Calculations on a sheet of Pb8S4TeSe3 with r2SCAN yield a mean electron effective mass of 0.19 electron masses.